crystal & symmetry & case & functional & volume [Å³ per atom] \\
\hline
Li₅PS₄Cl₂ & Amm2, #38 & -1% biaxial strain in the (001) plane & PET-OMAD-S (machine-learned potential) & 17.8 \\